r2SCAN with HSE06 band edges predicts that molybdenum at an interstitial site in sapphire (alumina) (in the growth that favours it most, with chemical potentials relative to the elements of 0 eV for Mo) (remark: a lower state may be missing; an unsure finite-size correction; not checked against measurements) has a ΔE_f(q = +6) with the Fermi energy at the VBM of -8.44 eV and a ΔE_f(q = +2) with the Fermi energy at the VBM of 0.63 eV.

r2SCAN with HSE06 band edges predicts that interstitial As in zinc-blende AlP in F-43m (in the growth that favours it most, with chemical potentials relative to the elements of 0 eV for As) (remark: a lower state may be missing; the guest may have taken a host atom's site; an unsure finite-size correction; not checked against measurements) has a ΔE_f(q = +3) with the Fermi energy at the VBM of 1.92 eV.

r2SCAN with HSE06 band edges predicts that interstitial Pt in bixbyite In2O3 in Ia-3 (in the growth that favours it most, with chemical potentials relative to the elements of 0 eV for Pt) (remark: a lower state may be missing; an unsure finite-size correction; not checked against measurements) has a ΔE_f(q = +4) with the Fermi energy at the VBM of -2.66 eV and a ΔE_f(q = +3) with the Fermi energy at the VBM of -1.35 eV.

r2SCAN with HSE06 band edges + a hydrogenic model with r2SCAN's band mass predicts that fluorine at the oxygen position in anatase titanium dioxide in I4_1/amd (in the growth that favours it most, with chemical potentials relative to the elements of -4.34 eV for F and -3.99 eV for O) (remark: not checked against measurements) has a ΔE_f(q = 0) with the Fermi energy at the VBM of 0.09 eV.

r2SCAN+rVV10 with HSE06 band edges gives strontium at the molybdenum position in molybdenite (molybdenum disulfide) in P6_3/mmc (in the growth that favours it most, with chemical potentials relative to the elements of -4.94 eV for Sr and -2.97 eV for Mo) (remark: not converged with the cell's size; not checked against measurements) a ΔE_f(q = 0) with the Fermi energy at the VBM of 6.88 eV.

r2SCAN+rVV10 with HSE06 band edges gives copper at an interstitial site in wurtzite cadmium selenide in P6_3mc (in the growth that favours it most, with chemical potentials relative to the elements of 0 eV for Cu) (remark: a lower state may be missing; not checked against measurements) a ΔE_f(q = +1) with the Fermi energy at the VBM of -0.12 eV and a defect formation energy with E_F halfway between the VBM and CBM of 0.67 eV.

HSE06 gives nitrogen at an interstitial site in corundum-type gallium oxide (with the pure elements as reservoirs) (remark: a lower state may be missing; an unsure finite-size correction; not checked against measurements) a ΔE_f(q = +5) with the Fermi energy at the VBM of -4.05 eV.

HSE06 predicts that interstitial Ru in HfO2 in Pca21 (with the pure elements as reservoirs) (remark: a lower state may be missing; a hybrid suits this metal reservoir poorly; not checked against measurements) has a ΔE_f(q = 0) with the Fermi energy at the VBM of 5.86 eV and a ΔE_f(q = -2) with the Fermi energy at the VBM of 15.57 eV.